First-principles data

At the mBJ level, KNaH2Se2 (Pm) shows a hole mass (harmonic mean over directions) of 1.208 m_e. According to vdW-DF-cx, silver (0001) (R-3m) (4.7 Å film) has a density of states within about 0.2 eV of the Fermi level of 0.292 states/eV per atom. At the PBE level, RuRhAl2 (P4/mmm) shows a density of states within about 0.2 eV of the Fermi level of 0.401 states/eV per atom and a mean Fermi velocity of 5.567 10⁵ m/s. At the HSE06@PBE level, Sr2HfSiO6 (1 1 0) (Fm-3m) (5.5 Å film) shows a theoretical band gap of 3.04 eV. According to MACE-MPA-0 (machine-learned potential), Zn substituting for Pt in W6RhPt (P4/mmm) (1 in 4) has a substitution energy of 1.24 eV. At the Stillinger-Weber (force field) level, ordered HgS0.5Se0.5 (Pmc2_1) shows a volume of 26.6 Å³ per atom. At the PBEsol level, a neutral O vacancy (next to 2 Ti) in barium orthotitanate (I4/mmm) (35-atom cell, from the pure elements) shows a defect formation energy of 5.50 eV. At the PBEsol level, a neutral As vacancy in Al6As2PSb3 (P31m) (36-atom cell, from the pure elements) (remark: doubtful) shows a defect formation energy of 3.21 eV. According to r2SCAN, a (110) thin film of cobalt (about 8 Å thick) has a work function of 4.54 eV. At the PBE+D3(BJ) level, a free-standing 2D crystal of ZnPS3 (C2/m) (1 layer) shows an electron affinity of 3.73 eV. At the PBE+D3 level, CuPt-ordered Ga0.5Al0.5As (11-20) (R3m) (12.1 Å film) shows an ionization potential of 5.12 eV. At the PBE+D3(BJ) level, WReSe4 (P-1) shows a volume of 20.5 Å³ per atom. At the PBE level, Ba substituting for La in LaIn3 (Pm-3m) (1 in 8) shows a substitution energy of 1.04 eV. At the SevenNet-l3i5 (machine-learned potential) level, Zr2NiZnGe2 (Immm) shows an energy of formation of -0.68 eV per atom. At the PBEsol level, a neutral Ti vacancy in Ti2SiGeO8 (Immm) (36-atom cell) (remark: doubtful: the moment doesn't fit the electron count, so bands are partly filled on this k-mesh) shows a theoretical widest gap near the Fermi level of 1.736 eV and a theoretical gap between filled and empty levels of 0.000 eV. According to PBEsol, a sheet of InGa2Al3Te6 (remark: doubtful) has an electron affinity of 3.28 eV.